DFT results

Formula; Space group; System; Functional; Result; expt.
Ba4SnTeS4; P1; -; r2SCAN+rVV10; magnetization M 0.00 μB per atom; -
LaCu3O4; Pm-3n; double counting: following, bands: r2scan, kelvin: 600; r2SCAN+DMFT at 600 K; sensitivity of the electrical resistivity to a factor-of-ten decrease in the assumed scattering rate 75 %; -
LiNbRhIn; F-43m; -; r2SCAN meta-GGA; magnetization M 0.00 μB per atom; -
ZrNbMoO6(AsO4); P42; carriers: holes; HSE06 hybrid DFT; "smallest principal hole effective mass (HSE06) 0.20 mₑ; assured valence-band density of states effective mass at the HSE06 level 2.89 mₑ; p-type Fermi surface complexity factor calculated with the HSE06 hybrid functional 20.4; assured HSE06 complexity factor for holes 11.2; min[E_VB1(k) − E_VB2(k)] for the top two valence bands near the VBM (HSE06) 0.29 eV"; -
ZrMoTe2S2; P-3m1; temperature: 300, bands: hse06; derived from Boltzmann transport at a constant relaxation time (r2SCAN's bands fitted to HSE06's, with spin-orbit coupling), and from Boltzmann transport with scattering in proportion to the density of states (r2SCAN's bands fitted to HSE06's, with spin-orbit coupling); S (undoped, T = 300 K, consensus of the CRTA and DOS scattering models) -51 μV K⁻¹; -
CePd6O8; Fm-3m; -; r2SCAN meta-GGA; "elastic shear modulus 33 GPa; tensile modulus 92 GPa"; -
TiTa3Re4; Im-3m; -; r2SCAN meta-GGA; magnetization M 0.00 μB per atom; -
Cs4Zn2PbSn; Pmmn; -; HSE06 hybrid DFT; ΔEf -0.17 eV/atom; -
SbI2; Fd-3m; -; r2SCAN+rVV10; "net transport spin polarization along the majority-spin direction 0.00 %; root mean square Fermi velocity 3.25 10⁵ m/s; lowest plasma frequency ωp along any direction 1.89 eV; ρ0λ 47.7 10⁻¹⁶ Ω m²; ρλ along the best axis 47.7 10⁻¹⁶ Ω m²; resistivity × electron MFP, worst axis 47.7 10⁻¹⁶ Ω m²"; -
Pb5Bi4SnGeTe13; P1; -; r2SCAN meta-GGA; bulk elastic modulus 26 GPa; -
Y3Ni2Be2Si4; Immm; spin-orbit: if heavy; isotropic Eliashberg theory in r2SCAN; Tc (iso. Eliashberg, r2SCAN, incl. any SOC correction) 0.0 K; -
Mg2Al3O6; I-43m; gap: G0W0; G₀W₀@r2SCAN; theoretical lowest direct QP bandgap (G0W0, before subtracting the exciton binding energy) 4.00 eV; -
NaLiCaMgP2; P3m1; -; r2SCAN meta-GGA; "elastic shear modulus 39 GPa; tensile modulus 93 GPa"; -
VP2; C2/m; -; r2SCAN meta-GGA; "D_calc 4.59 g/cc; signed distance to the hull of all other phases (positive above) -4 meV per atom; cohesive energy 4.47 eV/atom; Fermi-level density of states 0.11 per eV per atom"; density 4.557 g/cm³ (X-ray)
ZnGeSi2C2N2; P-4m2; temperature: 300; Boltzmann equation in PET-MAD, on a structure that the potential relaxed and DFT didn't; "proportion of lattice thermal conductivity due to interband phonon tunnelling at room temperature (Boltzmann transport, machine-learned interatomic potential) 0.21 %; fractional four-phonon scattering rate Γ4/Γ_tot of heat-carrying phonons at room temperature from the Boltzmann transport equation (BTE) using an ML interatomic potential 3.2 %; Λ50 at room temperature (phonon BTE, MLIP) 235.0 nm; a-axis lattice thermal conductivity at room temperature (BTE, machine-learned potential) 101.39 W/(m K); κph,b (300 K, MLIP + BTE) 101.39 W/(m K); c-axis lattice thermal conductivity at room temperature from the Boltzmann transport equation with a machine-learned potential 46.32 W/(m K)"; -
LiScTi2O6; Pmc2_1; -; MPB, on r2SCAN with the gap of HSE06; short-wavelength limit of anomalous group-velocity dispersion in a waveguide 615 nm; -